Simulation summary

Bi1 Ge1 S2 Sc1 Y3 (Pm, no. 6) | PET-OMat-S (machine-learned potential) | wavenumber of the lowest-lying optical phonon at the Brillouin zone centre (negative if imaginary) 77.50 cm⁻¹
Cs2 Ir1 O6 Rb1 (Fm-3m, no. 225) | DFT (LDA) | wavenumber of the lowest-lying optical phonon at the Brillouin zone centre (negative if imaginary) -36.29 cm⁻¹
Cr3 Mo4 Nb2 (P-3m1, no. 164) | MACE-MPA-0 (machine-learned potential) | wavenumber of the lowest-lying optical phonon at the Brillouin zone centre (negative if imaginary) 128.1 cm⁻¹
AuNi2In2 (I4mm) | PET-OMat-S (machine-learned potential) | wavenumber of the lowest-lying optical phonon at the Brillouin zone centre (negative if imaginary) 42.83 cm⁻¹
Al1 Ir5 (P4/mmm, no. 123) | DFT-PBEsol | wavenumber of the lowest-lying optical phonon at the Brillouin zone centre (negative if imaginary) 76.08 cm⁻¹
Ti2CrRuN4 (P-6m2) | DFT-PBEsol | wavenumber of the lowest-lying optical phonon at the Brillouin zone centre (negative if imaginary) 44.67 cm⁻¹
C2 La6 Sb1 Sn1 (Fm-3m, no. 225) | DFT-HSE06 | wavenumber of the lowest-lying optical phonon at the Brillouin zone centre (negative if imaginary) 35.47 cm⁻¹
Cd3 Hg2 Se2 Te3 (Cm, no. 8) | MACE-MPA-0 (machine-learned potential) | wavenumber of the lowest-lying optical phonon at the Brillouin zone centre (negative if imaginary) 19.23 cm⁻¹
W2P3 (C2/m) | PET-OMat-S (machine-learned potential) | wavenumber of the lowest-lying optical phonon at the Brillouin zone centre (negative if imaginary) 112.1 cm⁻¹
Al8P4As3Sb (P3m1) | GFN1-xTB (tight binding) | wavenumber of the lowest-lying optical phonon at the Brillouin zone centre (negative if imaginary) 12.50 cm⁻¹
Co2 Fe2 Ga1 (R-3m, no. 166) | DFT-PBEsol | wavenumber of the lowest-lying optical phonon at the Brillouin zone centre (negative if imaginary) 197.0 cm⁻¹
CH4N2O (P21212), at 2 GPa | PBEsol+D3 | wavenumber of the lowest-lying optical phonon at the Brillouin zone centre (negative if imaginary) 33.49 cm⁻¹
Ag1 Pd2 Sn1 (P4/mmm, no. 123) | optPBE-vdW (remark: doubtful: it relaxed to a cell whose proportions differ from the given one's by over 8%) | wavenumber of the lowest-lying optical phonon at the Brillouin zone centre (negative if imaginary) 46.45 cm⁻¹
Cr1 N6 Ti1 Zr4 (C2/m, no. 12) | MACE-MPA-0 (machine-learned potential) | wavenumber of the lowest-lying optical phonon at the Brillouin zone centre (negative if imaginary) 77.10 cm⁻¹
Co1 In1 Ni2 Sb1 (P-6m2, no. 187) | DFT-PBEsol | wavenumber of the lowest-lying optical phonon at the Brillouin zone centre (negative if imaginary) 86.18 cm⁻¹
Be1 Cd2 Hg1 Te4 (Cm, no. 8) | PET-OMat-S (machine-learned potential) | wavenumber of the lowest-lying optical phonon at the Brillouin zone centre (negative if imaginary) 23.25 cm⁻¹
Cd1 O4 Sn2 Zn1 (Cmmm, no. 65) | SevenNet-0 (machine-learned potential) | wavenumber of the lowest-lying optical phonon at the Brillouin zone centre (negative if imaginary) -244.7 cm⁻¹
Te4 Ti1 Zn2 (I-42m, no. 121) | PET-OMAD-S (machine-learned potential) | wavenumber of the lowest-lying optical phonon at the Brillouin zone centre (negative if imaginary) 46.34 cm⁻¹
Al1 Ga2 Ni4 Y1 (R-3m, no. 166) | SevenNet-0 (machine-learned potential) | wavenumber of the lowest-lying optical phonon at the Brillouin zone centre (negative if imaginary) 72.97 cm⁻¹
Sc2Mn3Fe (P63/mmc) | SevenNet-l3i5 (machine-learned potential) | wavenumber of the lowest-lying optical phonon at the Brillouin zone centre (negative if imaginary) -50.58 cm⁻¹
Mo1 Zn12 (Im-3, no. 204) | PET-OMat-S (machine-learned potential) | wavenumber of the lowest-lying optical phonon at the Brillouin zone centre (negative if imaginary) 32.30 cm⁻¹
C32H16O6 (P21/c, no. 14), under an applied pressure of 3 GPa | PET-OMAD-S+D3(BJ) (machine-learned potential) | wavenumber of the lowest-lying optical phonon at the Brillouin zone centre (negative if imaginary) 20.70 cm⁻¹
Ag1 Co3 Ru1 (R3m, no. 160) | MACE-MPA-0 (machine-learned potential) | wavenumber of the lowest-lying optical phonon at the Brillouin zone centre (negative if imaginary) 58.10 cm⁻¹
CuFeCl3I (P1) | SevenNet-l3i5 (machine-learned potential) (remark: not the ground state) | wavenumber of the lowest-lying optical phonon at the Brillouin zone centre (negative if imaginary) 33.78 cm⁻¹
Bi2 Ca1 Tl2 (I4/mmm, no. 139) | PET-MAD-S 1.6 (machine-learned potential) | wavenumber of the lowest-lying optical phonon at the Brillouin zone centre (negative if imaginary) -33.59 cm⁻¹
Hg1 Se2 Zn1 (P-4m2, no. 115) | DFT-PBEsol | wavenumber of the lowest-lying optical phonon at the Brillouin zone centre (negative if imaginary) 18.71 cm⁻¹
Co1 Ge4 Hf4 Ni3 (I-42m, no. 121) | PET-OMat-S (machine-learned potential) | wavenumber of the lowest-lying optical phonon at the Brillouin zone centre (negative if imaginary) 86.66 cm⁻¹
WNi3 (Pm-3n) | EAM (force field) | wavenumber of the lowest-lying optical phonon at the Brillouin zone centre (negative if imaginary) 63.76 cm⁻¹
Cu1 La2 Mn1 Si4 (Amm2, no. 38) | MACE-MPA-0 (machine-learned potential) | wavenumber of the lowest-lying optical phonon at the Brillouin zone centre (negative if imaginary) 56.00 cm⁻¹
Pd4AuIn (C2/m) | PET-OMAD-S (machine-learned potential) | wavenumber of the lowest-lying optical phonon at the Brillouin zone centre (negative if imaginary) 97.35 cm⁻¹
Ru1 V2 (I4/mmm, no. 139) | HSE12s | wavenumber of the lowest-lying optical phonon at the Brillouin zone centre (negative if imaginary) 191.1 cm⁻¹
UO3 (P212121), +3.6% shear strain between [100] and [010] | DFT-PBEsol | wavenumber of the lowest-lying optical phonon at the Brillouin zone centre (negative if imaginary) 64.28 cm⁻¹ | mean high-frequency relative permittivity 6.814 | direction-averaged n(0) 2.610